According to LC-ωPBE-D3(BJ)/SMD//B3LYP-D4, the aqueous reaction HF + H12OSi6 (SMILES O[SiH]1[SiH2][SiH2][SiH2][SiH2][SiH2]1) → SiHF(OH)(SiH2SiH2SiH2SiH2SiH3) (1 M in pure H2O, no dissociation, no explicit solvent waters) (remark: checked against only a few measurements; the continuum hydrates HF too weakly) has a Gibbs energy of reaction at 25 °C of -97.1 kJ/mol.